First-principles data

## Cs2ScBiTe4 (space group P2/m)
DFT (r2SCAN) results
electron effective mass: 0.73 m_e

## RbMoSeO6 (space group P312), +3% uniaxial strain along [11-20]
DFT-PBEsol results
volume: 15.9 Å³/atom

## MoPd4 (space group R-3m), +0.75% biaxial strain in the (0001) plane
MEAM (force field) results
volume: 15.0 Å³/atom

## alpha-oxygen, at 6 GPa
DFT (r2SCAN) results
largest spin moment on one atom: 0.830 μB